Q: What does DFT-r2SCAN give for IrRhZn4Si2(11-20) in P-6m2 (6.0 Å film) (remark: doubtful)?
A: The density of states within about 0.2 eV of the Fermi level is 0.436 states/eV per atom.

Q: What does HSEsol give for the neutral oxygen self-interstitial in MgAgSe2O6 in C2/m (30-atom cell)?
A: The density of states within about 0.4 eV of the Fermi level is 0.162 states/eV per atom.

Task: estimate the BLYP result for SrPbSe2 in P4/mmm.
Answer: hole mass (harmonic mean over directions) 0.163 m_e

Task: estimate the MACE-MPA-0 (machine-learned potential) result for PdNiSb in F-43m.
Answer: formation energy -0.21 eV/atom

Task: estimate the DFT-r2SCAN result for LaNiAs2 in P4/nmm.
Answer: formation energy -1.01 eV/atom

Task: estimate the DFT-PBEsol result for a neutral vacant uranium site in UPdIn in P31m (27-atom cell).
Answer: density of states within about 0.4 eV of the Fermi level 2.125 states/eV per atom, spin polarisation near the Fermi level 67.46 %, net spin moment of the cell 17.96 μB and largest spin moment on one atom 2.064 μB

Task: estimate the mBEEF result for a neutral vacant palladium site (next to 4 Ge, 4 Ni, 4 Pd and 1 Si) in ordered PdNiGe0.5Si0.5 in P4mm (24-atom cell, from the pure elements) (remark: doubtful: it includes the strain energy of another functional's geometry).
Answer: formation energy 1.92 eV

Task: estimate the DFT-PBEsol result for NaBa2RuO6(110) in Fm-3m (5.8 Å film).
Answer: work function 4.26 eV

Task: estimate the DFT-PBEsol result for Mg2CdHg5S8 in I-42m.
Answer: hole mass (harmonic mean over directions) 0.186 m_e and energy of mixing from MgCd3S4 and MgHg3S4 in the P-4m2 structure 1.029 meV/atom

Task: estimate the r²SCAN+D3(BJ) result for substitutional carbon on the selenium site (site 1 of 4) in 4Ha-TaSe2 (1 in 32) (remark: doubtful: the cells may differ in a second way, such as a distortion that only some of them made, so their differences needn't come from the stated change).
Answer: substitution energy 2.32 eV

Task: estimate the DFT-r2SCAN result for substitutional aluminum on the magnesium site in MgGa2Se2Te2 in P1 (1 in 5).
Answer: lattice constant a 5.842 Å, lattice constant b 5.972 Å, lattice constant c 7.097 Å, mean distance from the doped site to its 4 nearest neighbours 2.538 Å and change in volume per atom -0.988 %

Task: estimate the GFN1-xTB (tight binding) result for gamma-CuI in F-43m.
Answer: theoretical widest gap near the Fermi level 2.678 eV and theoretical gap between filled and empty levels 2.678 eV
Experiment gives CuI (F-43m) a band gap of 3.1 eV (approximate value).